{"compound": "bulk CdF2", "space_group": "Fm-3m", "system": "etch reaction CdF2(s) + C2H6(g) → CdF(C2H5)(g) + HF(g)", "method": "RPBE//r2SCAN+rVV10", "remark": "only r2SCAN+rVV10 has a lab check's verdict", "ΔE_rxn per atom removed (overall reaction) [eV]": 2.04}
{"compound": "InF3(01-12)", "system": "reaction In* + 3 F* + 3 Htfac(g) → In vacancy + In(tfac)3(g) + 3 HF(g) (tfac = trifluoroacetylacetonate) at a top In atom (originally bonded to 6 F), 1.17 nm² cell", "method": "rev-vdW-DF2//r2SCAN+rVV10", "remark": "r2SCAN+rVV10 missed its lab check on which materials etch", "ΔE_rxn per atom removed (overall reaction) [eV]": 2.91}
{"compound": "fluorinated α-Al2O3(0001), with 10.2 F per nm²", "system": "reaction Al* + 3 F* + CH3SH(g) → Al vacancy + AlF2(SCH3)(g) + HF(g) at a top Al atom (originally bonded to 3 F and 3 O), in a rebuilt form of the surface, 1.37 nm² cell", "method": "rev-vdW-DF2//r2SCAN+rVV10", "remark": "r2SCAN+rVV10 missed its lab check on which materials etch; the surface has many rebuilt forms, and lower ones may exist", "ΔE_rxn per atom removed (overall reaction) [eV]": 4.78}
{"compound": "fluorinated anatase TiO2(101), with 10.3 F per nm²", "system": "reaction Ti* + 4 F* + 4 HI(g) → Ti vacancy + TiI4(g) + 4 HF(g) at a top Ti atom (originally bonded to 4 O and 2 F), 1.16 nm² cell", "method": "RPBE//r2SCAN+rVV10", "remark": "r2SCAN+rVV10 missed its lab check on which materials etch", "ΔE_rxn per atom removed (overall reaction) [eV]": 2.47}
{"compound": "periodic bulk crystal of CrF3", "space_group": "R-3c", "system": "etch reaction CrF3(s) + 2 HNMe2(g) → CrF(NMe2)2(g) + 2 HF(g)", "method": "RPBE//r2SCAN+rVV10", "remark": "only r2SCAN+rVV10 has a lab check's verdict", "ΔE_rxn per atom removed (overall reaction) [eV]": 2.58}
{"compound": "amorphous HfOF2", "system": "reaction Hf* + 4 F* + 3 HNMe2(g) → Hf vacancy + HfF(NMe2)3(g) + 3 HF(g) at a top Hf atom (originally bonded to 6 F), 1.39 nm² cell", "method": "rev-vdW-DF2//r2SCAN+rVV10", "remark": "r2SCAN+rVV10 missed its lab check on which materials etch; one site of one small amorphous model", "ΔE_rxn per atom removed (overall reaction) [eV]": 5.56}
{"compound": "CaF2 (111)", "system": "reaction Ca* + 2 F* + 2 HNMe2(g) → Ca vacancy + Ca(NMe2)2(g) + 2 HF(g) at a top Ca atom (originally bonded to 7 F), 1.52 nm² cell", "method": "HSE06-D3(BJ)//r2SCAN+rVV10", "remark": "r2SCAN+rVV10 missed its lab check on which materials etch", "ΔE_rxn per atom removed (overall reaction) [eV]": 9.69}
{"compound": "periodic bulk crystal of MnCl2", "space_group": "R-3m", "system": "etch reaction MnCl2(s) + 2 Hacnac(g) → Mn(acnac)2(g) + 2 HCl(g) (acnac = 4-iminopent-2-en-2-olate)", "method": "RPBE//r2SCAN+rVV10", "remark": "only r2SCAN+rVV10 has a lab check's verdict; a structure isn't fully relaxed; another spin state is close in energy", "ΔE_rxn per atom removed (overall reaction) [eV]": 1.29}
{"compound": "β-ZrF4(100) with one added ZrF4 unit", "system": "reaction Zr* + 4 F* + 3 HBr(g) → ZrFBr3(g) + 3 HF(g) at the added Zr atom (originally bonded to 6 F), 1.54 nm² cell", "method": "ωB97M-V//r2SCAN+rVV10", "remark": "r2SCAN+rVV10 missed its lab check on which materials etch", "ΔE_rxn per atom removed (overall reaction) [eV]": 2.69}
{"compound": "periodic bulk crystal of ZrO2", "space_group": "P21/c", "system": "etch reaction ZrO2(s) + 4 iPrOH(g) → Zr(OiPr)4(g) + 2 H2O(g)", "method": "ωB97M-V//r2SCAN+rVV10", "remark": "only r2SCAN+rVV10 has a lab check's verdict; the last uptake includes an O atom's return to its site", "ΔE_rxn per atom removed (overall reaction) [eV]": 1.75}
{"compound": "periodic bulk crystal of SnF4", "space_group": "I4/mmm", "system": "etch reaction SnF4(s) + 2 THF(g) → SnF4(THF)2(g)", "method": "rev-vdW-DF2//r2SCAN+rVV10", "remark": "only r2SCAN+rVV10 has a lab check's verdict", "ΔE_rxn per atom removed (overall reaction) [eV]": -0.37}
{"compound": "LaCl3(10-10)", "system": "reaction La* + 3 Cl* + CH3OH(g) → La vacancy + LaCl2(OCH3)(g) + HCl(g) at a top La atom (originally bonded to 8 Cl), 1.96 nm² cell", "method": "ωB97M-V//r2SCAN+rVV10", "remark": "r2SCAN+rVV10 missed its lab check on which materials etch", "ΔE_rxn per atom removed (overall reaction) [eV]": 5.85}
{"compound": "AgCl (100)", "system": "reaction Ag* + Cl* + H(Me2amd)(g) → Ag vacancy + Ag(Me2amd)(g) + HCl(g) (Me2amd = N,N'-dimethylacetamidinate) at a top Ag atom (originally bonded to 4 Cl), 1.81 nm² cell", "method": "RPBE//r2SCAN+rVV10", "remark": "r2SCAN+rVV10 missed its lab check on which materials etch; the whole slab distorted, so it may not be the real surface", "ΔE_rxn per atom removed (overall reaction) [eV]": 2.13}
{"compound": "periodic bulk crystal of AlF3", "space_group": "R-3c", "system": "etch reaction AlF3(s) + PEt3(g) → AlF3(PEt3)(g)", "method": "rev-vdW-DF2//r2SCAN+rVV10", "remark": "only r2SCAN+rVV10 has a lab check's verdict", "ΔE_rxn per atom removed (overall reaction) [eV]": 1.23}
{"compound": "β-ZrF4(100)", "system": "reaction Zr* + 4 F* + PEt3(g) → Zr vacancy + ZrF4(PEt3)(g) at a top Zr atom (originally bonded to 6 F), 1.54 nm² cell", "method": "RPBE//r2SCAN+rVV10", "remark": "not checked against measurements", "ΔE_rxn per atom removed (overall reaction) [eV]": 0.14}
{"compound": "periodic bulk crystal of SrF2", "space_group": "Fm-3m", "system": "etch reaction SrF2(s) + HNMe2(g) → SrF(NMe2)(g) + HF(g)", "method": "rev-vdW-DF2//r2SCAN+rVV10", "remark": "only r2SCAN+rVV10 has a lab check's verdict", "ΔE_rxn per atom removed (overall reaction) [eV]": 5.84}
{"compound": "ScF3(100) at its fivefold site", "system": "reaction Sc* + 3 F* + 2 CH3CN(g) → Sc vacancy + ScF3(CH3CN)2(g) at a top Sc atom (originally bonded to 5 F), 1.62 nm² cell", "method": "r2SCAN+rVV10", "remark": "not checked against measurements; includes a rearrangement of the surface; the vacancy's form may be peculiar to r2SCAN+rVV10", "ΔE_rxn per atom removed (overall reaction) [eV]": 3.44}
{"compound": "bulk BaF2", "space_group": "Fm-3m", "system": "etch reaction BaF2(s) + 2 HI(g) → BaI2(g) + 2 HF(g)", "method": "HSE06-D3(BJ)//r2SCAN+rVV10", "remark": "only r2SCAN+rVV10 has a lab check's verdict", "ΔE_rxn per atom removed (overall reaction) [eV]": 3.11}
{"compound": "periodic bulk crystal of CoCl2", "space_group": "R-3m", "system": "etch reaction CoCl2(s) + H2O(g) → CoCl(OH)(g) + HCl(g)", "method": "ωB97M-V//r2SCAN+rVV10", "remark": "only r2SCAN+rVV10 has a lab check's verdict", "ΔE_rxn per atom removed (overall reaction) [eV]": 3.21}
{"compound": "GaF3(01-12) surface at a six-coordinate site", "system": "reaction Ga* + 3 F* + C2H6(g) → Ga vacancy + GaF2(C2H5)(g) + HF(g) at a top Ga atom (originally bonded to 6 F), 2.01 nm² cell", "method": "rev-vdW-DF2//r2SCAN+rVV10", "remark": "r2SCAN+rVV10 missed its lab check on which materials etch", "ΔE_rxn per atom removed (overall reaction) [eV]": 4.12}
{"compound": "α-PdCl2(110)", "system": "reaction Pd* + 2 Cl* + N2H4(g) → Pd vacancy + PdCl2(N2H4)(g) at a top Pd atom (originally bonded to 4 Cl), 1.55 nm² cell", "method": "HSE06-D3(BJ)//r2SCAN+rVV10", "remark": "not checked against measurements", "ΔE_rxn per atom removed (overall reaction) [eV]": 3.58}
{"compound": "periodic bulk crystal of CuCl", "space_group": "F-43m", "system": "etch reaction CuCl(s) + TMEDA(g) → CuCl(TMEDA)(g) (TMEDA = tetramethylethylenediamine)", "method": "RPBE//r2SCAN+rVV10", "remark": "only r2SCAN+rVV10 has a lab check's verdict", "ΔE_rxn per atom removed (overall reaction) [eV]": -0.19}
{"compound": "bare β-Ga2O3(010)", "system": "reaction Ga* + 3 HCl(g) + en(g) → Ga vacancy holding 3 H + GaCl3(en)(g) (en = ethylenediamine) at a top Ga atom (originally bonded to 3 O), 1.37 nm² cell", "method": "RPBE//r2SCAN+rVV10", "remark": "not checked against measurements; the surface is metastable, as it has a lower form", "ΔE_rxn per atom removed (overall reaction) [eV]": -4.92}
{"compound": "β-phase PbF2(111)", "system": "reaction Pb* + 2 F* + Zn(C2H5)2(g) → Pb vacancy + PbF(C2H5)(g) + ZnF(C2H5)(g) at a top Pb atom (originally bonded to 7 F), 1.35 nm² cell", "method": "rev-vdW-DF2//r2SCAN+rVV10", "remark": "r2SCAN+rVV10 missed its lab check on which materials etch; may include a rearrangement of the surface; the vacancy's form may be peculiar to r2SCAN+rVV10", "ΔE_rxn per atom removed (overall reaction) [eV]": 3.66}